Task: estimate the r2SCAN+U result for the (001) monoclinic Nb9MoO25 surface (#5) (half a layer of O termination above half a layer of O and Mo).
Answer: work function φ 7.07 eV

Task: estimate the r2SCAN result for the (10-1) monoclinic Sc6SiTe5 surface (#12) (Sc termination above Sc4SiTe5).
Answer: work function φ 3.45 eV

Task: estimate the r2SCAN result for the (011) orthorhombic Fe7Co surface (#71) (half a layer of Fe termination above Fe and Co).
Answer: work function φ 4.38 eV

Q: What does r2SCAN give for the (110) orthorhombic Y6GaAl2 surface (#71) (Y termination above 2 Y)?
A: The work function φ is 2.97 eV.

Task: estimate the r2SCAN result for the (001) tetragonal CuHg2BSe4 surface (#82) (Cu (out of CuHg) termination above 2 Se).
Answer: work function φ 5.53 eV

Task: estimate the r2SCAN result for the (100) surface of thiospinel CuIr2S4 (Fd-3m) (ending in 2 S over 2 Ir).
Answer: work function φ 5.44 eV

Task: estimate the r2SCAN+rVV10 result for the (01-13) 1T-VS2 surface (S termination above V).
Answer: work function φ 5.77 eV

Task: estimate the r2SCAN result for the (10-10) hexagonal NbFe6Ge6 surface (#191) (NbFe2Ge2 termination above 2 Ge).
Answer: work function φ 4.31 eV

Task: estimate the r2SCAN result for the (100) surface of Ho2Au2Sn (P42/mnm) (ending in half a plane of Sn over 2 Au).
Answer: work function φ 4.23 eV

Q: What does r2SCAN give for the (100) cubic Mn2FeGe surface (#216) (MnGe termination above MnFe)?
A: The work function φ is 3.78 eV.

Q: What does r2SCAN give for the (110) surface of MgAl7 (Fm-3m) (ending in half a plane of Al over MgAl3)?
A: The work function φ is 4.04 eV.

Task: estimate the r2SCAN result for the (001) surface of YMn8Fe4 (Cm) (ending in 2 Mn over 2 Mn and 2 Fe).
Answer: work function φ 3.78 eV

Task: estimate the r2SCAN result for the (001) tetragonal LaNiPN surface (#129) (N termination above La).
Answer: work function φ 2.00 eV

Task: estimate the r2SCAN result for the (110) B2 YbRh surface (YbRh termination above YbRh).
Answer: work function φ 3.46 eV

Task: estimate the r2SCAN result for the (001) orthorhombic TiNiIrPt surface (#47) (half a layer of NiPt termination above TiIr).
Answer: work function φ 4.38 eV

Task: estimate the r2SCAN result for the (001) tetragonal LaNiRuSi2 surface (#119) (Si termination above NiRu).
Answer: work function φ 4.71 eV